First-principles data

When potassium chromate (K2CrO4) (Pnma, no. 62) is calculated with r2SCAN+rVV10, the enthalpy of formation is -2.18 eV per atom. Experimentally, it has a formation enthalpy of -1403.7 kJ/mol (298 K). We ran r2SCAN on Y2Al3 (Immm) and found that its cell volume per atom is 22.8 Å³/atom. When BaAuSn3 (I4mm, no. 107) is calculated with r2SCAN, the enthalpy of formation is -0.56 eV per atom. When La2MgGa6 (P-3m1, no. 164) is calculated with r2SCAN, the enthalpy of formation is -0.58 eV per atom. When RbPrO2 (R-3m, no. 166) is calculated with r2SCAN, the cell volume per atom is 19.3 Å³/atom. When a F interstitial (F_i) in CuGe12Si16P3 (P1, no. 1) is calculated with r2SCAN (remark: may include the filling of a band), the E_b of one added F atom is 2.37 eV. When Sc7Pt2S2 (Imm2, no. 44) is calculated with r2SCAN, the cell volume per atom is 19.7 Å³/atom. When Y4Ge3 (I-43d) is calculated with r2SCAN, the cell volume per atom is 24.7 Å³/atom. When Nb3Mo13 (Pm-3m, no. 221) is calculated with r2SCAN, the cell volume per atom is 16.0 Å³/atom. We ran r2SCAN+rVV10 on Pb23FeSn8Te32 (Cm, no. 8) and found that its magnetic moment per atom is 0.00 μB per atom. We ran r2SCAN on the (10-14) facet of Ti2V4O9 (P-3c1, no. 165) and found that its surface energy per unit area is 1.69 J/m2. We ran r2SCAN+rVV10 on Cd5SeS4 (R3m, no. 160) and found that its volumetric mass density is 4.98 g/cm^3, its energy relative to competing phases is 7 meV/atom and its cohesion energy is 2.93 eV per atom.